DFT results

Zn2SSe [P3m1, #156], +2.25% uniaxial deformation along [0001], cell otherwise fixed / Stillinger-Weber (force field) / elastic strain energy 5.054 meV atom⁻¹ / stress along the uniaxial loading direction (positive for tension) 3.300 GPa
MgCdF4 [I41md] / r²SCAN / electron effective mass 0.52 m_0
BaHfV2O8 [P-3m1], +2% biaxial strain in the (10-10) plane / GGA-PBEsol / lowest q = 0 optical phonon frequency ν_opt (minus sign if imaginary) -25.69 1/cm / average high-frequency dielectric constant 3.881 / n_avg (long-wavelength limit, mean over directions) 1.970
platinum disulphide (PtS2) [P6_3mc, #186], (0001) biaxial strain, ε = +0.8% / PBEsol on HSE06 bands+SOC / directionally averaged electron mobility at 300 K 599.6 cm²/Vs / directionally averaged electron mobility in the plane of the applied strain at T = 300 K 628.0 cm²/Vs / out-of-plane electron mobility at 300 K under in-plane strain 542.9 cm²/Vs / direction-averaged hole drift mobility at 300 K 52.30 cm²/Vs / mean in-plane hole mobility at 300 K (plane of strain) 50.33 cm²/Vs / out-of-plane hole mobility at 300 K (normal to the strain plane) 56.23 cm²/Vs